Calculated properties

r2SCAN+rVV10 shifted to the HSE06 gap predicts that Rb3TlS3 (C2/m) has a refractive index n at 36° from [100] (λ = 589 nm) of 2.01, a refractive index nb at 589 nm of 2.16 and a refractive index at 589 nm at 46° to the c axis of 2.17. r2SCAN+rVV10 shifted to the HSE06 gap predicts that Ca2EuI6 (C2/m) has a refractive index at 589 nm at 39° to the c axis of 1.87, a refractive index n at 49° from [100] (λ = 589 nm) of 1.90 and a refractive index nb at 589 nm of 1.91. r2SCAN+rVV10 shifted to the HSE06 gap gives Cs8O3Br2 (C2/m) a refractive index at 589 nm at 39° to the c axis of 1.79, a refractive index n at 22° from [100] (λ = 589 nm) of 1.83 and a refractive index nb at 589 nm of 1.84. r2SCAN+U shifted to the HSE06 gap gives NiFeNbO4F2 (Pm) a refractive index at 589 nm at 39° to the c axis of 2.05, a refractive index n at 39° from [100] (λ = 589 nm) of 2.24 and a refractive index nb at 589 nm of 2.27.